With r2SCAN+rVV10 shifted to the HSE06 gap, we obtain for triclinic C16H14N4NiO6S4 (P-1) a RI at 589 nm (vibration direction 46° from b) of 1.67, a principal refractive index at 589 nm (axis inclined 18° to c) of 2.04 and a refractive index at 589 nm for light polarized at 40° to a of 2.58.
With r2SCAN+rVV10, we obtain for IrV2S6 (P-1) an E_coh (SOC) of 4.72 eV per atom.
Calculations on tetragonal SrMg8Ir4 (I4/mmm) with r2SCAN meta-GGA yield a 5d orbital population per Ir atom (occupied states) of 8.6 and an Ir 5d-band center vs. EF (occupied states) of -2.25 eV.
Calculations on hexagonal CaHgSn (P63mc) with r2SCAN meta-GGA yield a reflectivity (450 nm) of 66 %, a reflectivity (550 nm) of 65 %, a reflectivity (633 nm) of 60 % and a reflectivity (650 nm) of 58 %.